[r2SCAN] orthorhombic La2Pd4Sb3Sc (C222): density of states within about 0.4 eV of the Fermi level = 0.489 states/eV per atom
[AM05] Sc3HfPd4 (R-3m), W substituting for Hf, 1 in 4: density of states within about 0.4 eV of the Fermi level = 0.804 states/eV per atom
[HSE06] monoclinic Ag3Al5GaLa3Pd3 (P2), far pair: density of states within about 0.4 eV of the Fermi level = 0.534 states/eV per atom
[LDA] orthorhombic MoNbTe8W2 (Pmm2), I at the Te position (next to 1 Nb and 2 W), 1 in 16 (remark: doubtful: the average over energy may be far from the value at the Fermi level itself, and can even change the other way): density of states within about 0.4 eV of the Fermi level = 0.269 states/eV per atom